Computed values

According to DD-PBE0 on HSE06 geometries, a S–Li defect pair (S$_{N}$–Li$_{Al}$) in wurtzite AlN [P6$_3$mc] (charge +1, spin 1, about Cs symmetry, nucleus: Li with 4 N at 1.87 to 2.34 Å, 1 S at 2.27 Å and 1 Al at 2.55 Å, part of the defect, 2.1 Å from the atom with the most spin) has a contact hyperfine coupling to the lithium-7 nucleus of 10.1 MHz, an axial component b of the ⁷Li hyperfine tensor (A∥ = A$_{iso}$ + 2b) of 2.03 MHz, a nuclear quadrupole coupling constant of lithium-7 of 0.31 MHz and a spin density integrated over the atom's Voronoi cell of 0.063 electrons. According to HSE, a Cd-for-Si substitution (Cd$_{Si}$) in zinc-blende SiGe (an ordered alloy, charge 0, spin 1, about C3v symmetry, nucleus: Si with 4 Ge at 2.38 to 2.41 Å, 2.38 Å from the atom with the most spin, mean of 6 alike) (remark: the ground state is unsure; probably depends on the cell's size; the isotropic part lacks core polarization) has an isotropic ²⁹Si hyperfine parameter A$_{iso}$ of 0.04 MHz and a ²⁹Si anisotropic hyperfine parameter b (with A∥ = a + 2b) of -2.02 MHz.